We ran PBE0-D3(BJ)//ωB97X-D3(BJ) on gaseous Mo(PhEt)⁻ (doublet, anion of: (ethylbenzene)molybdenum) and found that its electronic energy of the quartet relative to the doublet is 0.29 eV. When an O atom (bonded to 2 In and 2 Zn; 3.67 Å from the defect) at an O vacancy (charge 0; the missing O was bonded to 2 In and 2 Zn; nearest metals In at 1.7 Å, Zn at 1.9 Å, In at 2.1 Å, Zn at 2.1 Å and Ga at 3.4 Å) in InGaZnO4 (amorphous, low density, 5.24 g/cm³) is calculated with LAK on r2SCAN geometries (remark: such values missed their lab check; a learned potential made the glass; the sign means little, as η is near 1), the electric quadrupole coupling constant C_Q of the O-17 nucleus is 2.27 MHz. When Ru(CH2CHCH2)2* → Ru(CH2CHCH2)(CH2CCH2)* + H* on Ru(0001) is calculated with harmonic transition-state theory on optB88-vdW//rev-vdW-DF2 (remark: the same calculation in rev-vdW-DF2 missed its lab check on barriers; the barrier may be far too high, as the path may not begin at the reactant's lowest pose), the log₁₀ of the forward rate constant kf (s⁻¹) at 200 °C is 7.4, the log₁₀ of the forward rate constant kf (s⁻¹) at 300 °C is 8.5, the log₁₀ of the forward rate constant kf (s⁻¹) at 400 °C is 9.2 and the log10(k_rev/s⁻¹) at 300 °C, per site at unit coverages is 4.7. When the aqueous conversion of [WO(C4H4O5)(OH)2] (distorted octahedral, singlet, ligand bound by 1 alcohol O and 2 carboxyl O, protonated at carboxyl O) to [WO2(C4H5O5)(OH)(H2O)] (octahedral, singlet, ligand bound by 1 alcohol O and 1 carboxyl O, protonated at carboxyl O ×2) (balanced by liquid water; ligand, in any protonation state: L-malate) is calculated with LC-ωPBE-D3(BJ)/SMD//B3LYP-D4 with no outer waters (remark: not checked against measurements), the standard Gibbs energy difference (products − reactants) at 25 °C is 17.4 kJ mol⁻¹. We ran r²SCAN on an In atom (neighbours O at 2.09, 2.10, 2.17 and 2.26 Å; H at 1.77 Å; nearest metal In at 3.24 Å; 1.77 Å from the defect) at an O vacancy holding one H (charge +1; as H on metal; the missing O was bonded to 2 In and 1 Ga; nearest metals In at 1.9 Å, In at 2.1 Å, Ga at 2.6 Å, Ga at 3.1 Å and Ga at 3.3 Å) in amorphous In-Ga-O with In:Ga = 2:1 (remark: not checked against measurements; a learned potential made the glass; without the cell's charged background, about 0.2 eV higher per unit of positive charge; with the core hole its sign may differ) and found that its initial-state In 1s core-level binding energy shift relative to the In average in the defect-free film is 0.26 eV and its initial-state chemical shift of the In 1s XPS binding energy from the same atom's defect-free value is 0.39 eV. We ran ωB97M-V/SMD//B3LYP-D4 on the first transition state in the aqueous cleavage of the Si-O bond of SiF3-OAs(OH)2 (a cluster model of arsenic-doped oxide) by H3PO4 (3 further explicit waters, etchant at 1 mol/L, associative path; at this point: Si-O forms) and found that its Si–O(leaving group) Wiberg bond index is 0.79, its partial charge on the central Si from IAO population analysis is 2.04 e, its intrinsic atomic orbital (IAO) charge of the departing oxygen is -0.97 e and its WBI of the forming Si–O bond is 0.23. We ran PBEsol + Landauer transport on the (122) twin boundary in C54 TiSi2 (with a the shortest axis and c the longest) (remark: the same calculation in r2SCAN missed its lab check on pure metals' clean boundaries) and found that its area-specific resistance is 1.66 fΩ m², its average reflection probability R is 51.1 % and its ballistic Landauer conductance per unit area is 0.3075 ×10¹⁵ S/m². When diffusion of interstitial oxygen in Pd in Fm-3m, no. 225 is calculated with r2SCAN + harmonic transition-state theory (remark: this method missed its lab check on diffusivities; run without spin, though r2SCAN would give the crystal moments), the base-10 logarithm of the diffusivity D (m²/s) at 100 °C is -16.7, the base-10 logarithm of the diffusivity D (m²/s) at 400 °C is -12.1, the base-10 logarithm of the diffusivity D (m²/s) at 800 °C is -9.9, the Arrhenius activation energy Ea of diffusion at 400 °C is 0.77 eV and the log10 of the diffusion pre-exponential factor D0 (m²/s) at 400 °C is -6.3. We ran harmonic transition-state theory on r2SCAN+rVV10//rev-vdW-DF2 on CH3NCH* → CH3NC* + H* on Mo(111) (remark: the same calculation in rev-vdW-DF2 missed its lab check on barriers) and found that its log₁₀ of the forward rate constant kf (s⁻¹) at 200 °C is 10.2, its log₁₀ of the forward rate constant kf (s⁻¹) at 300 °C is 10.7, its log₁₀ of the forward rate constant kf (s⁻¹) at 400 °C is 11.0 and its log10(k_rev/s⁻¹) at 300 °C, per site at unit coverages is 6.2. We ran a collision-limit estimate on ωB97M(2)//PBE0-D3(BJ) on the gas-phase reaction RuO3 → RuO2 + O (remark: not checked against measurements) and found that its upper limit of log10 k∞ (k∞ in s⁻¹) at 200 °C is -32.0, its upper limit of log10 k∞ (k∞ in s⁻¹) at 300 °C is -23.4 and its upper limit of log10 k∞ (k∞ in s⁻¹) at 400 °C is -17.3. We ran r2SCAN-D4/SMD//B3LYP-D4 with no outer waters on the binding of SO3²⁻ to [Zn(H2O)6]²⁺ yielding [Zn(SO3)(H2O)5] + H2O in aqueous solution (ligand, in any protonation state: sulfite) (remark: the same calculation in ωB97M-V/SMD missed its lab check; the method's mean absolute error on like measurements is 8.8 log units) and found that its log stability constant (log₁₀ K) at 25 °C is 16.8. When the TS of the protolysis NbI5(g) + HCOOH(g) → Nb(HCOO)I4(g) + HI(g) (via the spin-singlet route) is calculated with ωB97X-D3(BJ), the length of the breaking Nb–I bond is 3.05 Å, the Mayer bond order for the Nb-I bond being cleaved is 0.51, the length of the breaking H–O bond is 2.40 Å, the Mayer bond order for the H-O bond being cleaved is 0.00, the incipient Nb–O bond distance is 1.91 Å and the Mayer bond order of the forming Nb-O bond is 0.88. When GaN:Mg,O (rock salt, Mg cation fraction 2.08%, O anion fraction 2.08%) (fully relaxed, single Ga47MgN47O SQS) is calculated with HSE06 on r2SCAN+rVV10 geometries (remark: the same calculation in r2SCAN+rVV10 missed its lab check), the ΔE relative to wurtzite is 916.1 meV per formula unit. We ran RPBE ΔSCF on r2SCAN+rVV10 geometries on a Si atom (in BrSi; bonded to Br, and to 3 Rh of the surface) of reacted SiBr4 (split into BrSi (on Rh) and 3 × Br (on Rh)) on adsorbate-free Rh (111) facet (coverage 1.01 × 10¹⁴ cm⁻²) (remark: not checked against measurements; other products may be lower) and found that its EB(Si 2p3/2) + Φ(adsorbate-free surface) − EB(Si 2p3/2 of Si bonded to 4 Br in gas-phase SiBr4) is -4.66 eV. We ran r2SCAN ΔSCF on r2SCAN+rVV10 geometries on an F atom (bonded to Ta; F-Ta 1.87 Å; one of 4 alike) of intact adsorbed TaF5 on non-crystalline SiO2 carrying 4.1 OH per nm² of surface (coverage 0.69 × 10¹⁴ cm⁻²) (remark: its lab check passed, but had no case like this; one small patch, and a learned potential made the glass; the surface is metastable, as it has a lower form) and found that its F 1s binding energy (referenced to the vacuum level of the adsorbate-free surface, calibrated to one measured line) is 691.48 eV. When the F_N defect in Ta3N5 in Cmcm, no. 63 (8f position, CN = 3 (Ta), average neighbour distance 2.01 Å) is calculated with r²SCAN, the Bader charge of the F atom in charge state +2 is -0.80 e. When gaseous ZrF4(thf) (name: tetrafluoro(tetrahydrofuran)zirconium) is calculated with binary-encounter-Bethe (BEB) theory on Hartree-Fock orbitals with an ωB97M-V threshold (remark: not checked against measurements; Hartree-Fock's electronic state may differ from DFT's), the total ionisation cross section σ_ion for 100 eV electrons is 17.0 Å², the total ionisation cross section σ_ion for 200 eV electrons is 14.9 Å², the total ionisation cross section σ_ion for 500 eV electrons is 9.52 Å² and the total ionisation cross section σ_ion for 1000 eV electrons is 5.97 Å². When the Cu_Nb defect in Al3Nb in I4/mmm, no. 139 (Strukturbericht D0_22) is calculated with GGA-PBEsol (remark: not checked against measurements), the ΔEf relative to the most stable Cu site (Al-rich limit set by E_f = 0 for a native defect) is 0.00 eV, the ΔEf relative to the most stable Cu site (Nb-rich limit set by E_f = 0 for a native defect) is 2.97 eV and the defect formation energy relative to the lowest-energy Cu site, with chemical potentials halfway between their extremes is 0.93 eV. We ran HSE06 ΔSCF on r2SCAN+rVV10 geometries on a C atom (in CH3; bonded to 3 H, and to Si of the surface) of reacted GaMe3 (split into C2H6Ga (on Si) and CH3 (on Si)) on Si(100)-(2×1):H with H–Si–Si–H dimers (coverage 0.85 × 10¹⁴ cm⁻²) (remark: not checked against measurements; other products may be lower) and found that its shift in carbon 1s binding energy from that of carbon bonded to 3 H and Ga in trimethylgallium vapour is -0.49 eV. We ran r2SCAN with semicore states on an O atom (bonded to 3 Ga at 1.83 to 1.88 Å) in amorphous In-Ga-O with In:Ga = 1:1 (melt-quench model no. 2, without defects) (remark: such values missed their lab check; a learned potential made the glass) and found that its electric quadrupole coupling constant C_Q of the O-17 nucleus is 5.99 MHz. We ran r2SCAN-D4//ωB97X-D3(BJ) on the gas-phase dissociation Mo(NtBu)Br2 → MoBr2 + NtBu (remark: not checked against measurements) and found that its BDE at 0 K is 4.86 eV. When an N atom (bonded to 2 H and N, and to Hf of the surface; donating an H bond to O) of intact adsorbed N2H4 on OH-terminated m-HfO2(-111) (terminal OH: 2.3 nm⁻², bridging OH: 2.3 nm⁻²) (coverage 0.76 × 10¹⁴ cm⁻²) is calculated with PBEsol ΔSCF on r2SCAN+rVV10 geometries (remark: not checked against measurements), the N 1s core-level shift (CLS) from the line of N with bonds to 2 H and to N in gas-phase N2H4 is -0.40 eV. We ran PBEsol ΔSCF on HSE06 geometries on a Ge atom (bonded to 4 Ge at 2.45 to 2.46 Å; 6.9 Å into the Ge from the interface) in a stack of GeO2 on (110)-oriented Ge (remark: atoms' shifts narrowly missed their lab check; one small model of the interface) and found that its Ge 2p chemical shift from the average binding energy in the bulk-like region of the elemental Ge is 0.00 eV, its Ge 2p binding-energy shift in the initial-state approximation, referenced to the mean line inside the germanium is 0.00 eV and its final-state contribution to the Ge 2p core-level shift relative to the mean line inside the germanium is 0.00 eV. When SiH2I2 on CsCl-type RuSi(110) terminated by both Ru and Si is calculated with rev-vdW-DF2 (remark: this method missed its lab check on binding energies), the adsorption free energy in the harmonic approximation at 200 °C and 10 Pa is -0.61 eV, the adsorption free energy in the harmonic approximation at 300 °C and 10 Pa is -0.34 eV and the adsorption free energy in the harmonic approximation at 400 °C and 10 Pa is -0.08 eV. We ran DD-PBE0 on HSE06 geometries on Al on Si's site next to interstitial H in 4H-SiC in P63mc (4H polytype, charge -1, spin 1/2, on the quasi-cubic site of Si, about Cs symmetry, nucleus: Si with 4 C at 1.85 to 1.90 Å, 3.89 Å from the atom with the most spin, mean of 2 alike) (remark: this charge is never the stable one) and found that its spin density integrated over the atom's Voronoi cell is 0.022 electrons. When the gas-phase dissociation Mo(CO)(PMe3)⁻ → Mo(CO)⁻ + PMe3 is calculated with ωB97M-V//ωB97X-D3(BJ) (remark: not checked against measurements; a ground state's spin is unsure; spin-contaminated), the dissociation energy D_0 is 1.17 eV. We ran LAK on r2SCAN geometries on an In atom (bonded to 5 O; 3.99 Å from the defect) at an O vacancy (charge +2; the missing O was bonded to 1 In, 1 Ga and 2 Zn; nearest metals In at 2.3 Å, Zn at 2.4 Å, Zn at 2.5 Å, Ga at 3.1 Å and Zn at 3.2 Å) in amorphous In-Ga-Zn oxide (In:Ga:Zn = 4:1:1) (remark: such values missed their lab check, which had only other elements; a learned potential made the glass; includes a lasting rearrangement of the glass) and found that its ¹¹⁵In quadrupole coupling C_Q (eQV_zz/h) is -255 MHz. We ran LAK on r2SCAN geometries on an O atom (bonded to 3 In and 1 Zn at 1.91 to 2.25 Å) in amorphous In-Ga-Zn oxide (In:Ga:Zn = 4:2:3) (defect-free, quenched sample 6) (remark: such values missed their lab check; a learned potential made the glass) and found that its electric quadrupole coupling constant C_Q of the O-17 nucleus is 1.86 MHz. We ran r2SCAN+rVV10//rev-vdW-DF2 on the reaction Ni(acac)* → Ni(CH3C(O)CHC(CH2)O)* + H* on Ni(111) (acac: acetylacetonate) (remark: this method puts whole depositions too far uphill) and found that its reaction energy for separately adsorbed reactants and products is -0.41 eV. We ran r2SCAN+rVV10 on Si2H6 on a-Al2O3 with 7.2 F per nm² (intact molecule, surface coverage 0.90 nm^-2) (remark: one small patch, and a learned potential made the glass; the surface is metastable, as it has a lower form; some Bader basins are ill defined) and found that its net Bader charge of the adsorbate is 0.05 e. When TeOF5⁻ (aq) (singlet octahedral complex) is calculated with B3LYP-D4/C-PCM with no outer waters, the ZPE is 34.1 kJ mol⁻¹ and the coordination number of tellurium is 6. When the reaction NH* + O* → OH* + N* on Al-terminated θ-CuAl2(001) is calculated with rev-vdW-DF2 (remark: this method missed its lab check), the ETS − EIS, with the reactants adsorbed separately as the initial state is 1.92 eV.